a (1 1 0)-oriented rock-salt InN surface (Fm-3m, No. 225) (film thickness 6.6 Å) was studied in PBEsol, where its E_vac − EF equals 4.6 eV.

The (11-20) surface of Lu2Pt2BiSb (R3m) (4.6 Å film) was studied in PBE (remark: doubtful), where its E_vac − EF equals 3.3 eV.

Within PBE+D3(BJ), ordered In0.5Ga1.5O3 (R3, No. 146) (remark: doubtful: it includes the strain energy of another functional's geometry) is found to have a formation enthalpy of -1.8 eV per atom.

Zn2GaAl3O8 (R-3m, No. 166) was studied in PBEsol, where its a-axis length equals 5.750 angstrom and its lattice constant c equals 14.24 angstrom.

Within PBEsol, a (001)-oriented film of Ti (~12 Å thick, outermost Ti replaced by Sb) is found to have an E_vac − EF of 4.2 eV.

A sheet of InGaS2 (R3m) (2 layers) was studied in PBE+D3(BJ), where its cleaving energy equals 0.3 J/m^2.

Within MS2, Al3Ag (Pm-3m, No. 221) (remark: doubtful: it includes the strain energy of another functional's geometry) is found to have an alloy formation energy referenced to the Fm-3m phases of silver and aluminum of 29.39 meV/atom.

Within HSE06, a 2D slab of W3S5Se (remark: doubtful) is found to have a conduction band minimum below the vacuum level of 3.4 eV.

Within PET-OMAD-S (machine-learned potential), ordered PdSi0.5Ge0.5 (P2_1, No. 4) (remark: doubtful: it relaxed to a cell whose proportions differ from the given one's by over 8%) is found to have a Voigt–Reuss–Hill shear modulus of 30.29 GPa, a Young's modulus (Voigt–Reuss–Hill average) of 84.96 GPa, a highest phonon frequency at q = 0 for the cell used in the calculation of 329.2 cm-1, a mixing enthalpy with respect to P213 PdSi and P213 PdGe of -3.248 meV/atom, a Poisson's ratio from the Hill-averaged bulk and shear moduli of 0.402 and a vL (polycrystal) of 4.586 km s⁻¹.

Within HSE06, a (1 0 0)-oriented In2AlSb3 surface (I-4m2, No. 119) (film thickness 9.1 Å) is found to have a VBM depth below vacuum of 5.0 eV.

Cobalt incorporated on the nickel sublattice (CoNi) in NiAl (P4/mmm, No. 123) (-1% biaxial strain in the (001) plane, 1/16 doping) was studied in PBE, where its D(E) averaged from about 0.4 eV below to about 0.4 eV above EF equals 0.464 states/eV per atom.

Carbon incorporated on the arsenic sublattice (CAs) (site 2 of 6) in InAl3Ga2As6 (P3m1, No. 156) (4.17% C substitution) was studied in PBE (remark: doubtful: the moment doesn't fit the electron count, so bands are partly filled on this k-mesh), where its calculated largest Eg near the Fermi energy equals 0.529 eV and its calculated occupied-unoccupied gap equals 0.000 eV.